Computed values

trigonal CsTlTe (P3m1) / GW (G0W0@r2SCAN) / calculated widest gap in the density of states around EF: 2.840 eV / calculated electronic gap between occupied and empty levels: 2.840 eV
cubic V₂W (Fd-3m), neutral antisite vanadium on the W sublattice, calculated in a cell of 24 atoms / r²SCAN / mean radial shift ⟨Δr⟩ of the defect's first neighbours (negative if inward): -0.009 Å / greatest distance moved by any host atom: 0.011 Å
triclinic Pb₈SeSTe₆ (P-1) / r²SCAN / volume per atom: 33.0 Å³ per atom
YPt2Pd3 (R-3m), (0001) surface, 21.1 Å film / vdW-DF3-opt1 / calculated E_gap: 0.00 eV
Ag3AsS4 (Pmn21), Zn substituting for As, 1 in 4 / HSE06 (remark: doubtful: it includes the strain energy of another functional's geometry) / ΔE_sub: 2.27 eV
orthorhombic Fe₁₂B₅Si (Immm), neutral missing Fe atom (3-fold site), calculated in a cell of 36 atoms / HSE06 / DOS near EF (about ±0.4 eV): 0.297 states/eV per atom / spin polarization near the Fermi level: -23.11 % / cell spin magnetic moment: 61 Bohr magnetons / largest on-site spin moment: 3.002 Bohr magnetons
(001)-oriented monoclinic dicesium plutonyl tetrachloride surface (C2/m), thickness t = 5.9 Å / PET-OMat-S (machine-learned potential) / surface energy per unit area: 0.04 J m⁻²
monoclinic HgMg₂Zn₂SeTe₄ (Cm) / PBEsol (remark: doubtful: the gap is so narrow that the bands may be inverted) / harmonic mean of the directional hole effective masses: 0.154 m_0
Lu8C3N (R-3m) / PET-MAD-S 1.6 (machine-learned potential) / volume per atom: 20.3 Å³ per atom
Sc2AlSe (R-3m) / r²SCAN / DOS near EF (about ±0.4 eV): 0.388 states/eV per atom
orpiment (arsenious sulfide) / LDA (remark: doubtful: it relaxed to a cell whose proportions differ from the given one's by over 8%) / calculated widest gap in the density of states around EF: 1.336 eV / calculated electronic gap between occupied and empty levels: 1.336 eV; vs measured: band gap 2.6 eV (orpiment, approximate)
Hf₂TaSSe₅, neutral missing Hf atom (next to 2 S and 4 Se) in a sheet, calculated in a cell of 27 atoms / r2SCAN+D3(BJ)+SOC (remark: doubtful) / DOS near EF (about ±0.4 eV): 0.245 states/eV per atom
TiRuIrAl, (110) film, about 11 Å thick, with In for the outermost Al / PBEsol / DOS near EF (about ±0.2 eV): 0.547 states/eV per atom
tetragonal titanium(II) telluride (P4/nmm) / r2SCAN+D3(BJ) / DOS near EF (about ±0.4 eV): 0.713 states/eV per atom
monoclinic HfSeTe (Cm), atomically thin sheet, 2L / LDA / DOS near EF (about ±0.2 eV): 0.186 states/eV per atom
Fe4Al3, (001) film, about 10 Å thick ({100} on the underlying cubic axes), with In for the outermost Al / PBEsol / calculated E_gap: 0.00 eV
Mg4SeTe3 (R3m), (11-20) surface, 8.9 Å film / r²SCAN / ionization energy: 6.15 eV
tetragonal SrPdCuGe₂ (I-4m2) / PBEsol / DOS near EF (about ±0.2 eV): 0.477 states/eV per atom / G_Hill: 34.75 GPa / Young's modulus (Voigt–Reuss–Hill average): 91.81 GPa / elastic modulus C11: 144.8 GPa / elastic modulus C12: 40.49 GPa / elastic modulus C13: 68.80 GPa
TiTa2C2 (C2/c) / HSE03 / DOS near EF (about ±0.4 eV): 0.425 states/eV per atom
monoclinic lutetium digermanate (C2/m) / r²SCAN / incompressibility: 137 GPa
(100)-oriented tetragonal Cs₂GeF₂Cl₄ surface (I4/mmm), thickness t = 7.0 Å / HSEsol+SOC / ionization energy: 7.70 eV
(010)-oriented monoclinic MgMnBi₂S₄Br₂ surface (C2/m), thickness t = 7.8 Å / r2SCAN+rVV10 (remark: not the ground state) / ionization energy: 5.73 eV
tetragonal W₃RuIr₂ (P4/mmm) / r²SCAN / volume per atom: 14.8 Å³ per atom
D019 Ti₃Sn / HSE06 / DOS near EF (about ±0.4 eV): 0.780 states/eV per atom
Ti3Br5Cl (Cm) / rev-vdW-DF2 (remark: doubtful: it relaxed to a cell whose proportions differ from the given one's by over 8%) / harmonic mean of the directional hole effective masses: 0.928 m_0 / mixing energy relative to TiCl₂ and TiBr₂ in the R3m structure: 4.196 meV atom⁻¹
monoclinic Na₂AcYS₄ (P2/m), neutral missing S atom (next to 1 Ac, 3 Na and 2 Y), vs. pure elements, 32 atoms/cell / r²SCAN / defect formation enthalpy ΔHf: 5.18 eV
(001)-oriented tetragonal Np₂Se₅ surface (P4₂/nmc), thickness t = 10.3 Å / PBEsol / surface energy per unit area: 0.50 J m⁻²
triclinic Cu₃Nb₂O₈ (P-1), Ge at the Nb position, substitution level 1/4 / PBEsol+DMFT (remark: not the ground state; doubtful: the run may have ended in a false, metastable or unconverged electronic or spin state) / maximum dynamically screened moment of a d shell in the paramagnetic state: 0.938 Bohr magnetons / max. d-shell μ_inst: 0.997 Bohr magnetons
tetragonal Ir₄Ni₅ (I4/mmm) / PBEsol (remark: without LO-TO splitting) / ω_max(Γ): 257 1/cm
(010)-oriented orthorhombic Ni₂GeSi surface (Pmc2₁), thickness t = 5.6 Å / r²SCAN / work function: 4.37 eV
(010)-oriented orthorhombic In₂GaAl₂As₅ surface (Imm2), thickness t = 4.1 Å / r²SCAN / ionization energy: 5.47 eV
P2WO8 (P-3m1) / HSE06 / calculated E_gap: 3.09 eV